Task: estimate the B3LYP-D4/C-PCM result for the 1st TS of Cd-Se scission in CdSe wet etching (etchant HCl, water solvent, cluster model Cd(OH)(H2O)2-SeH) (3 further explicit waters, etchant at 1 mol/L, its parts already together, a path on which the metal first binds the new group; at this point: Cd-Cl forms and Cd-O breaks).
Answer: Cd–Se distance to the leaving group 2.592 Å, modulus of the imaginary frequency ωi 55 1/cm, length of the forming Cd–Cl bond 2.935 Å and angle θ between the incipient bond and the bond to the leaving group (LG) 94 degrees